TaWZr2C4 (P2/m)
functional: r2SCAN
D(E) averaged from about 0.2 eV below to about 0.2 eV above EF: 0.291 states/eV per atom

ScZr2Al6 (P6/mmm), on the lattice of ScZr2Ga6
functional: AM05
D(E) averaged from about 0.2 eV below to about 0.2 eV above EF: 0.401 states/eV per atom

LuIr4Au (F-43m)
functional: PBEsol
D(E) averaged from about 0.2 eV below to about 0.2 eV above EF: 1.100 states/eV per atom
Voigt–Reuss–Hill shear modulus: 67.61 GPa
Young's modulus E in the Hill approximation: 185.6 GPa
elastic stiffness c11: 294.6 GPa
elastic stiffness c12: 216.0 GPa
elastic stiffness c44: 97.24 GPa

AuInSn (P42/mmc)
functional: SCAN+rVV10
D(E) averaged from about 0.2 eV below to about 0.2 eV above EF: 0.288 states/eV per atom
energy relative to the F-43m phase: 1.42 meV/atom

Hf4ZnC2S (P-6m2)
functional: PBEsol
D(E) averaged from about 0.2 eV below to about 0.2 eV above EF: 0.489 states/eV per atom
Voigt–Reuss–Hill shear modulus: 87.39 GPa
Young's modulus E in the Hill approximation: 219.7 GPa
elastic stiffness c11: 309.6 GPa
elastic stiffness c12: 81.77 GPa
elastic stiffness c13: 82.22 GPa

HfZrTa2Ge2 (I4mm), -1% uniaxial strain along [110]
functional: PBEsol
D(E) averaged from about 0.2 eV below to about 0.2 eV above EF: 0.455 states/eV per atom
strain energy Es: 1.867 meV/atom
σ_uniaxial (tensile > 0): -3.490 GPa

D019 Ti3In (P63/mmc)
functional: r2SCAN+SOC
D(E) averaged from about 0.2 eV below to about 0.2 eV above EF: 0.834 states/eV per atom

Zn2Al (I4/mmm)
functional: r2SCAN
D(E) averaged from about 0.2 eV below to about 0.2 eV above EF: 0.235 states/eV per atom
avg. Fermi velocity vF: 14.65 10⁵ m/s

VPt3 (Pm-3m), +3% uniaxial strain along [001]
functional: WC
D(E) averaged from about 0.2 eV below to about 0.2 eV above EF: 1.126 states/eV per atom
avg. Fermi velocity vF: 2.392 10⁵ m/s
DOS spin polarization near EF: 73.96 %
largest atomic spin magnetic moment: 1.428 μ_B
observed: unstrained VPt3 (phase not stated): ordered moment = 1 μB (for V, 1.7 K, atomically ordered)

Ti4WCo3 (P4/mmm)
functional: r2SCAN+rVV10
D(E) averaged from about 0.2 eV below to about 0.2 eV above EF: 0.899 states/eV per atom

Cr3N (P6322)
functional: PBEsol
D(E) averaged from about 0.2 eV below to about 0.2 eV above EF: 0.934 states/eV per atom

Ta4Nb4MnFe (Cmmm), +1.6% uniaxial strain along [010]
functional: vdW-DF-cx
D(E) averaged from about 0.2 eV below to about 0.2 eV above EF: 0.777 states/eV per atom